DFT-PBEsol run on nickel monoaluminide (NiAl) (Pm-3m), random distribution of interstitial carbon, 11.8 per 100 lattice sites, begun on the site that a DFT search chose (remark: the interstitials may not be on their most stable site; many interstitials left their starting site; the lattice partly rebuilt itself on relaxing; a cell changed shape, which a film might not allow; not fully relaxed) finished: typical nearest-neighbour C–C separation = 3.24 Å, typical shortest C–Al distance for each C atom = 1.96 Å, typical shortest C–Ni distance for each C atom = 1.94 Å, typical nearest-neighbour Al–Al separation = 2.70 Å, typical shortest Al–Ni distance for each Al atom = 2.40 Å, typical nearest-neighbour Ni–Ni separation = 2.64 Å
DFT-PBEsol run on copper dialuminide (CuAl2) (I4/mcm), random distribution of interstitial carbon, 11.9 per 100 lattice sites finished: typical nearest-neighbour C–C separation = 3.37 Å, typical shortest C–Cu distance for each C atom = 2.80 Å, typical shortest C–Al distance for each C atom = 1.97 Å, typical nearest-neighbour Cu–Cu separation = 2.44 Å, typical shortest Cu–Al distance for each Cu atom = 2.47 Å, typical nearest-neighbour Al–Al separation = 2.73 Å